Cl substituting for Al at the coincidence interface of Al3Sc(111) with N-terminated TiN(111), one solute atom per 0.87 nm², matched at 1:4 surface cells, rotated by 0°, TiN strained by -3.4% and -3.4% by RPBE (remark: the same calculation in r2SCAN missed its lab check; an idealized interface, with no sites tried inside the TiN; the fracture surfaces are metastable; the conductor would break within itself first) -> Rice-Wang change in cleavage work per impurity atom (negative when embrittling), impurity left on the Al3Sc side of the cleaved interface -2.37 eV